Calculations on a nearest-neighbor Ge(Ga)–V(Ga) pair in GaN (gallium(III) nitride) (charge -1, spin 1/2, about Cs symmetry, nucleus: Ga with 4 N at 1.92 to 1.98 Å, 1.92 Å from the atom with the most spin, mean of 2 alike) with DD-PBE0 on HSE06 geometries (remark: the isotropic part lacks core polarization) yield an isotropic ⁶⁹Ga hyperfine coupling a of -91.5 MHz and an axial ⁶⁹Ga hyperfine coupling b (A∥ = a + 2b) of 0.84 MHz.
With DD-PBE0 on HSE06 geometries, we obtain for a nearest-neighbor F(O)–N(O) pair in β-gallium(III) oxide [#12] (charge +1, spin 1/2, on the O site with 3 Ga at a mean 1.91 Å and the O site with 3 Ga at a mean 1.87 Å, about C1 symmetry, nucleus: Ga with 4 O at 1.83 to 1.89 Å, 3.41 Å from the atom with the most spin) (remark: the isotropic part lacks core polarization) an isotropic ⁶⁹Ga hyperfine coupling a of -6.32 MHz and an axial ⁶⁹Ga hyperfine coupling b (A∥ = a + 2b) of 0.40 MHz.
Calculations on a nearest-neighbor V(Ga)–Hᵢ pair in InGaZnO₄ (IGZO) [#10] (Ga and Zn ordered in rows, charge -1, spin 1/2, about C1 symmetry, nucleus: Ga with 5 O at 1.89 to 2.15 Å, 3.86 Å from the atom with the most spin) with PBEsol on HSE06 geometries (remark: this charge is never the stable one; the isotropic part lacks core polarization) yield an isotropic ⁶⁹Ga hyperfine coupling a of -8.93 MHz and an axial ⁶⁹Ga hyperfine coupling b (A∥ = a + 2b) of 1.36 MHz.